Simulation summary

When gold antimonide (Au₄Sb₃) (space group R3̄m, rhombohedral) is calculated with r²SCAN, the transport spin polarization (negative if minority spins dominate) is 0.00 %, the minimum directional plasma frequency is 7.43 eV, the free-carrier plasma frequency along the direction where it is highest is 8.33 eV, the resistivity–mean free path product is 8.9 10⁻¹⁶ Ω m², the best-axis resistivity scaling figure of merit ρ0 × λ is 8.3 10⁻¹⁶ Ω m² and the resistivity × electron MFP, worst axis is 10.3 10⁻¹⁶ Ω m². We ran r²SCAN+rVV10 on Y₂TeSe (space group R3̄m, rhombohedral) and found that its transport spin polarization (negative if minority spins dominate) is 0.00 %, its √⟨v_F²⟩ is 5.51 10⁵ m/s, its minimum directional plasma frequency is 2.08 eV, its resistivity–mean free path product is 27.2 10⁻¹⁶ Ω m², its best-axis resistivity scaling figure of merit ρ0 × λ is 21.5 10⁻¹⁶ Ω m² and its resistivity × electron MFP, worst axis is 57.3 10⁻¹⁶ Ω m².